Simulation summary

RbK2BiSe3 [P2_13]; r2SCAN+rVV10; shortest Bi–Se distance: 2.67 Å; shortest K–Se distance: 3.28 Å; shortest Rb–Se distance: 3.49 Å
KLiCd3O4 [Cm]; r²SCAN; shortest Li–O distance: 1.96 Å; shortest Cd–O distance: 2.14 Å; shortest K–O distance: 2.78 Å